Simulation summary

alpha-quartz silicon dioxide [P3221, no. 154], As(Si)-S(O) pair, charge +1, atom: As with 3 O at 1.69 to 1.70 Å and 1 S at 2.10 Å, part of the defect by r2SCAN ΔSCF (remark: such values missed their lab check) => core-level As 3d binding-energy shift (relative to As on Si's site at charge +1) -0.72 eV, initial-state part of the As 3d shift (relative to As on Si's site at charge +1) -0.49 eV, final-state (screening) part of the As 3d shift (relative to As on Si's site at charge +1) -0.23 eV
gallium(III) arsenide, O(As)-v(Ga) pair, charge -2, atom: As with 3 Ga at 2.41 to 2.42 Å, 2.2 Å from the defect by HSE06 ΔSCF on r2SCAN geometries (remark: such values missed their lab check; one k-point can split like atoms by about 0.3 eV) => core-level As 3d binding-energy shift (relative to the perfect crystal) -1.19 eV
pseudomorphic In0.5Ga0.5P/GaAs(001), As atom (bonded to 4 Ga at 2.45 to 2.46 Å; 7.7 Å into the GaAs from the interface) in a stack by HSE06 ΔSCF (remark: atoms' shifts narrowly missed their lab check; one small model of the interface; the alloy is an ordered stand-in) => core-level As 3d binding-energy shift (relative to the mean line inside the GaAs) 0.00 eV
silicon, As(Si)-As(Si) pair, charge 0, atom: As with 3 Si at 2.40 Å, part of the defect by PBEsol ΔSCF on r2SCAN geometries (remark: such values missed their lab check; one k-point can split like atoms by about 0.3 eV) => core-level As 3d binding-energy shift (relative to As on Si's site at charge +1) -1.14 eV
4H-silicon carbide, As(Si)-B(C) pair, 4H polytype, charge 0, on the C site with 4 Si at 1.89 Å and the Si site with 4 C at 1.89 to 1.90 Å, atom: As with 1 B at 1.93 Å and 3 C at 1.94 to 1.95 Å, part of the defect by r2SCAN ΔSCF (remark: such values missed their lab check) => core-level As 3d binding-energy shift (relative to As on Si's site at charge +1) -1.10 eV, initial-state part of the As 3d shift (relative to As on Si's site at charge +1) -1.09 eV, final-state (screening) part of the As 3d shift (relative to As on Si's site at charge +1) -0.01 eV
c-boron arsenide, H(i) defect, charge -1, atom: As with 3 B at 2.06 Å, 4.0 Å from the defect by PBEsol ΔSCF on r2SCAN geometries (remark: such values missed their lab check) => core-level As 3d binding-energy shift (relative to the perfect crystal) -1.53 eV
Al2O3 on In0.5Ga0.5As(110), As atom (bonded to 2 Ga at 2.46 Å and 1 In at 2.67 Å; 2.5 Å from the defect's centre; 0.5 Å into the In0.5Ga0.5As from the interface) at a Ga dangling bond (backed by three As) (charge +1; 1.3 Å into the In0.5Ga0.5As from the interface) in a stack by PBEsol ΔSCF on HSE06 geometries (remark: atoms' shifts narrowly missed their lab check; one small model of the interface; the alloy is an ordered stand-in) => core-level As 3d binding-energy shift (relative to the same atom without the defect) 0.47 eV, initial-state part of the As 3d shift (relative to the same atom without the defect) 0.52 eV, final-state (screening) part of the As 3d shift (relative to the same atom without the defect) -0.05 eV
zinc-blende AlAs [F-43m], O on As's site, charge +1, atom: As with 4 Al at 2.39 to 2.49 Å, 4.6 Å from the defect by HSE06 ΔSCF on r2SCAN geometries (remark: such values missed their lab check) => core-level As 3d binding-energy shift (relative to the perfect crystal) 0.50 eV